Calculated properties

r²SCAN+SOC run on Sr2Ca2Bi2S [I4/mmm], (100) surface, 10.3 Å film (remark: doubtful: it includes the strain energy of another functional's geometry) finished: surface energy = 0.55 J/m2
HSE run on RbMgCrF6 [P312], (11-20) surface, 5.2 Å film finished: surface energy = 0.61 J/m2
PET-OMAD-S (machine-learned potential) run on Sc5AsSe4 [Immm], (100) surface, 5.7 Å film finished: surface energy = 1.11 J/m2
r²SCAN+rVV10 run on Co3AuSn2 intermetallic [#164], (10-10) slab, film thickness 3.7 Å (remark: doubtful: it includes the strain energy of another functional's geometry) finished: surface energy = 1.12 J/m2
MACE-MPA-0 (machine-learned potential) run on Y4N3 (yttrium nitride) [#166], (11-20) slab, film thickness 6.9 Å finished: surface energy = 1.40 J/m2
GGA-PBEsol run on CaCo2P2 [P4/nmm], (100) surface, 11.5 Å film finished: surface energy = 1.30 J/m2
GGA-PBEsol run on Pd8AuZn2 intermetallic [#12], (100) slab, film thickness 13.1 Å finished: surface energy = 1.82 J/m2
GGA-PBEsol run on Sr2CrN3 (strontium chromium nitride) [#2], (001) slab, film thickness 6.0 Å finished: surface energy = 0.91 J/m2
r²SCAN run on AlSiCN [P3m1], (11-20) surface, 9.3 Å film finished: surface energy = 2.65 J/m2
SG4 run on LaRu2AlO6 (lanthanum ruthenium aluminum oxide) [#31], (110) slab, film thickness 8.9 Å (remark: doubtful: it includes the strain energy of another functional's geometry) finished: surface energy = 1.18 J/m2
GGA-PBEsol run on LaY5Sb6 (lanthanum yttrium antimonide) [#12], (010) slab, film thickness 19.6 Å finished: surface energy = 1.18 J/m2
HSE run on TaNb3O8 (tantalum niobium oxide) [#71], (001) slab, film thickness 10.5 Å (remark: doubtful: it includes the strain energy of another functional's geometry) finished: surface energy = 1.13 J/m2
LDA run on Pd2Si [Fm-3m], (111) surface, 13.1 Å film (remark: doubtful: it includes the strain energy of another functional's geometry) finished: surface energy = 1.23 J/m2
r²SCAN run on Pb3Sn2Se2Te3 [C2/m], (110) surface, 8.3 Å film finished: surface energy = 0.32 J/m2
HSE run on MgHgZn2Te4 (magnesium mercury zinc telluride) [#156], (11-20) slab, film thickness 8.8 Å finished: surface energy = 0.19 J/m2
vdW-DF3-opt2 run on Al2 Ga3 N2 Sb3(010) [#8], film thickness 3.8 Å (remark: doubtful: it includes the strain energy of another functional's geometry) finished: surface energy = 0.23 J/m2
r²SCAN run on Nb5Mn4Ru intermetallic [#123], (110) slab, film thickness 8.6 Å (remark: doubtful: the cells may be in different spin or electronic states, so their differences needn't come from the stated change) finished: surface energy = 2.74 J/m2
r²SCAN run on Ag1 O1 Se1 Y1(11-20) [#166], film thickness 5.9 Å (remark: doubtful: the cells may differ in a second way, such as a distortion that only some of them made, so their differences needn't come from the stated change) finished: surface energy = 0.71 J/m2
HSE run on C1 N1 Nb2(110) [#36], film thickness 8.2 Å (remark: doubtful: it includes the strain energy of another functional's geometry) finished: surface energy = 2.68 J/m2
HSE run on Ba2CaRuO6 (barium calcium ruthenium oxide) [#225], (110) slab, film thickness 5.9 Å (remark: not the ground state; doubtful: it includes the strain energy of another functional's geometry) finished: surface energy = 0.70 J/m2
GGA-PBEsol run on TaNbNi intermetallic [#70], (010) slab, film thickness 6.3 Å finished: surface energy = 2.80 J/m2
PET-OMat-S (machine-learned potential) run on Sr2SbSnP [P21/m], (010) surface, 4.4 Å film finished: surface energy = 0.45 J/m2
N12 run on Nb2Fe [I4/mmm], (100) surface, 6.2 Å film (remark: doubtful: it includes the strain energy of another functional's geometry) finished: surface energy = 2.83 J/m2
HSE12 run on Ga2Al2NP3 [P3m1], (11-20) surface, 9.2 Å film (remark: doubtful: it includes the strain energy of another functional's geometry) finished: surface energy = 0.38 J/m2
LDA run on Na4AgI5 (sodium silver iodide) [#166], (11-20) slab, film thickness 4.5 Å (remark: doubtful: it includes the strain energy of another functional's geometry) finished: surface energy = 0.27 J/m2
GGA-PBEsol run on As1 P1 Sr2 Zn1(100) [#11], film thickness 21.1 Å finished: surface energy = 0.41 J/m2
r²SCAN run on CoAgAl2 intermetallic [#225], (110) slab, film thickness 8.5 Å finished: surface energy = 1.14 J/m2
BEEF-vdW run on As1 Ga1 In4 Sb4(010) [#44], film thickness 9.0 Å (remark: doubtful: it includes the strain energy of another functional's geometry) finished: surface energy = 0.40 J/m2
r²SCAN run on C3 Si1 Ta2 W2(010) [#12], film thickness 7.7 Å (remark: doubtful: it includes the strain energy of another functional's geometry) finished: surface energy = 2.31 J/m2
GGA-PBEsol run on MgNi2Ga [P4/mmm], (110) surface, 6.2 Å film finished: surface energy = 1.39 J/m2
TM run on CaMgAuIn intermetallic [#36], (010) slab, film thickness 10.4 Å (remark: doubtful: it includes the strain energy of another functional's geometry) finished: surface energy = 0.88 J/m2
vdW-DF run on Li2RuSnO6 (lithium ruthenium tin oxide) [#34], (100) slab, film thickness 4.9 Å (remark: doubtful: it includes the strain energy of another functional's geometry) finished: surface energy = 0.79 J/m2